Calculated properties

* CH2OH* decomposition to CH2* + OH* on an Ni-terminated δ-Ni2Si(100) slab with axes labelled so that b < a < c: rev-vdW-DF2 (remark: not checked against measurements) ΔE_r (each adsorbed species calculated separately) -0.71 eV
* hydroxylated monoclinic ZrO2(-111), with 4.5 bridging OH per nm², reaction O-H* + Ru(EtCp)2 → O-Ru(EtCp)* + EtCpH (Ru(EtCp)2 = bis(ethylcyclopentadienyl)ruthenium) at a full inhibitor layer of butanal (bound by butanal + H* → C4H9O*; 3.0 per nm²), less one molecule per cell,, 1.33 nm² cell: HSE06-D3(BJ)//r2SCAN+rVV10 (remark: not checked against measurements) reaction energy with the products still adsorbed, referenced to the separated reactants 1.35 eV